Computed values

The etch step (*N)2(*NH)Si(OCH3) + HF(g) + H2O(g) → (*N)2SiF(OCH3)···*NH2 + H2O(g) (HF adding across the Si-N back bond (to *NH), with H2O as the proton's relay) on β-Si3N4(0001) with a mixed termination of 6.0 NH2 nm⁻² and 6.0 NH nm⁻² (1.50 nm² cell) was studied in HSE06-D3(BJ)//r²SCAN+rVV10 with a ωB97M-V cluster correction (remark: not checked against measurements), where its total adsorption energy of the two co-adsorbed reactants (negative for exothermic adsorption) equals -1.33 eV.
Within HSE06-D3(BJ)//r²SCAN+rVV10, the etch step (*Ge)(*Si)(*SiH)GeF + HF(g) + H2O(g) → (*Si)(*SiH)GeF2 + *GeH + H2O(g) (HF breaking the Ge-Ge back bond, with H2O as the proton's relay) on dimerized Si0.5Ge0.5(100)-(2×1) with all dimer atoms singly capped by hydrogen (at the Ge that starts bonded to F at 1.77, Si at 2.40, Si at 2.47 and Ge at 2.44 Å, whose 2.44 Å bond breaks, 1.22 nm² cell) (remark: not checked against measurements; one random arrangement of the alloy) is found to have a total adsorption energy of the two co-adsorbed reactants (negative for exothermic adsorption) of -0.96 eV, a reaction energy from separated reactants to separated products of 0.31 eV, an energy of reaction from infinitely separated reactants to surface-bound products prior to desorption of -0.02 eV and a desorption energy E_des of the volatile product of 0.34 eV.
The etch step *AlF2 + *O + HF(g) + HF(g) → *AlF2-F + *O-H + HF(g) (HF splitting its H-F bond over AlF2 and O, with a second HF as the proton's relay) on fluorinated α-Al2O3(0001), with 5.1 terminal F and 5.1 bridging F per nm² (1.37 nm² cell) was studied in rev-vdW-DF2//r²SCAN+rVV10 (remark: not checked against measurements), where its total adsorption energy of the two co-adsorbed reactants (negative for exothermic adsorption) equals -1.41 eV and its ΔE on going from isolated reactants to isolated products at the preferred site among those tested equals -0.64 eV.
Within HSE06-D3(BJ)//r²SCAN+rVV10, the etch step (*NH)2(*O)SiF + HF(g) + HF(g) → (*NH)2SiF2 + *OH + HF(g) (HF breaking the Si-O back bond, with a second HF as the proton's relay; NH in place of two of the site's O neighbours) on single-silanol-terminated (101) surface of α-cristobalite SiO2 with a hydroxyl density of 4.9 nm⁻² (1.63 nm² cell) (remark: not checked against measurements) is found to have a total adsorption energy of the two co-adsorbed reactants (negative for exothermic adsorption) of -1.31 eV, a reaction energy from separated reactants to separated products of 0.02 eV, a ΔE on going from isolated reactants to isolated products at the preferred site among those tested of -0.10 eV and an energy of reaction from infinitely separated reactants to surface-bound products prior to desorption of -0.47 eV.